Calculated properties

We ran DFT (LDA) on AuCuO₂ [#11] (remark: doubtful: it includes the strain energy of another functional's geometry) and found that its enthalpy of formation is -0.39 eV per atom.
We ran DFT-PBEsol on a (100)-oriented surface of PbO₂ [#58] (12.5 Å thick layer) and found that its ionization potential is 7.67 eV.
When CuGeAsSe [#160] is calculated with optPBE-vdW, the N(E) within ~0.4 eV of E_F is 0.192 states/eV per atom.
When Al₅NiTi [#123] is calculated with PBEsol+DMFT, the long-time d-shell moment in the paramagnet (maximum over sites) is 0.185 μ_B and the largest instantaneous d-shell moment m_inst is 1.663 μ_B.
When a neutral iron-on-cobalt antisite defect in GaCoFe [#107] (27-atom supercell, elemental reference states) is calculated with PET-OMat-S (machine-learned potential), the energy of formation is 0.10 eV.
When HgCu₂SiS₂Se₂ [#42] is calculated with rMS-RPBEl, the theoretical electronic band gap is 0.46 eV.
We ran DFT-r2SCAN on a neutral niobium-on-rhodium antisite defect in RhRuNbSc [#216] (32-atom supercell) and found that its mean radial shift ⟨Δr⟩ of the defect's first neighbours (negative if inward) is 0.003 Å and its largest displacement of a host atom is 0.037 Å.
We ran DFT-PBEsol on a neutral Ir vacancy in BaIr2O6 [P-31m] (27-atom cell) and found that its N(E) within ~0.4 eV of E_F is 0.615 states/eV per atom.